Calculated properties

r²SCAN predicts that Hf0.5Zr0.5O2:(La,Mo) in the polar Pca2₁ phase, on 12.5% and 6.25% of cation sites respectively (stress-free, one Hf13Zr13La4Mo2O64 SQS, monodomain, 1 = long axis, 3 = polarization direction with fluorite as the nonpolar reference) (remark: not checked against measurements) has an elastic constant C44 of 67 GPa, an elastic constant C55 of 44 GPa and an elastic constant C66 of 86 GPa.

GGA-PBEsol gives ZrO2:Ca (Pca2₁, 6.25% cation-site substitution, 3.12% of O sites vacant for charge balance) (Zr30Ca2O62 SQS (one configuration), (001) film, in-plane strain +2% biaxial, single domain, long axis labelled 1, polarization axis labelled 3 with its sense taken from the fluorite parent) (remark: not checked against measurements; the polar phase is strongly distorted) an elastic constant C44 of 60 GPa, an elastic constant C55 of 48 GPa and an elastic constant C66 of 64 GPa.

r²SCAN predicts that tin-doped ZrO2 in the polar Pca2_1 phase, Sn on 6.25% of cation sites (Zr30Sn2O64 SQS (one configuration), (001) film, in-plane strain +2% biaxial, single domain, long axis labelled 1, polarization axis labelled 3 with its sense taken from the fluorite parent) (remark: not checked against measurements) has an elastic constant C44 of 79 GPa, an elastic constant C55 of 46 GPa and an elastic constant C66 of 86 GPa.